Computed values

When an O atom (neighbours Ga at 1.87 Å (which has 4 O), Ga at 1.90 Å (5 O), Ga at 1.91 Å (3 O); 4.31 Å from the defect) at an O vacancy holding one H (charge 0; as H on metal; the missing O was bonded to 2 Ga and 2 Zn; nearest metals Zn at 1.9 Å, Ga at 2.0 Å, Zn at 2.4 Å, Ga at 2.4 Å and Zn at 3.4 Å) in amorphous Ga-Zn-O with Ga:Zn = 2:1 is calculated with HSE06 on r2SCAN geometries (remark: a learned potential made the glass; it may ionize in a larger cell; this form is never the stable one in HSE06), the s-like net spin within the atom's PAW radius is 0.014 electrons and the spin-up minus spin-down p occupancy of the atom's PAW sphere is 0.069 electrons.
When gaseous CrCp(NH2)⁺ (quartet, cation of: amido(cyclopentadienyl)chromium) is calculated with ωB97X-D3(BJ), the net Hirshfeld charge on the Cr atom is 0.74 e, the q_Hirshfeld(Cp) is 0.30 e, the Hirshfeld partial charge on the amido ligand is -0.04 e, the Hirshfeld spin population on the Cr atom is 3.06, the Hirshfeld spin on Cp is 0.00 and the sum of Hirshfeld atomic spin populations over the amido ligand is -0.06.
When the splitting of surface-bound C2H6 into surface-bound C2H5 and one hydrogen adatom on the silicon/titanium-terminated (131) face of C54 TiSi2 (a-axis shortest, c-axis longest) is calculated with harmonic transition-state theory on rev-vdW-DF2 (remark: this method missed its lab check on barriers; the barrier may be too low, as DFT didn't follow the whole path), the base-10 logarithm of the forward reaction rate constant in s⁻¹ at 200 °C is 3.9, the base-10 logarithm of the forward reaction rate constant in s⁻¹ at 300 °C is 5.3, the base-10 logarithm of the forward reaction rate constant in s⁻¹ at 400 °C is 6.2, the log10 of the backward rate constant in site⁻¹ s⁻¹ at 300 °C and unit coverages is 8.0 and the common logarithm of the reaction probability per molecule striking the surface from the gas at 300 °C is -4.9.
When the reaction Al(CH3)2Cl* → Al(CH3)2* + Cl* on Al-terminated RuAl(100) precovered with 16.7 O per nm² (1.07 nm² cell) is calculated with RPBE//rev-vdW-DF2 (remark: the surface itself rearranges; the layer rearranges into a lower form than its reference; it may split as it lands; the layer has a lower arrangement that the search missed; counts from the reactant's rearranged layer), the reaction barrier measured from the adsorbed reactant is 0.28 eV.